MoSSe (P3m1, no. 156), under biaxial strain of +3% in the (0001) plane / PET-OMAD-S+D3(BJ) (machine-learned potential) / volume 18.2 Å³ per atom
Hf3Ru2CoAs3 (Amm2), +1.5% biaxial strain in the (001) plane / MACE-MPA-0 (machine-learned potential) / volume 16.1 Å³ per atom